Simulation summary

PBEsol + Boltzmann transport with a constant mean free path run on Os5Sc2B4 (Pbam), after r2SCAN structural relaxation, unit cell with c < a < b (remark: the same calculation in r2SCAN missed its lab check; so anisotropic that a polycrystal's value can lie far from the mean) finished: apparent carrier density from the size of the mean Hall coefficient at 295 K = 0.635 ×10²² cm⁻³, Hall mobility at 295 K per nm of mean free path = 2.19 cm²/(V s)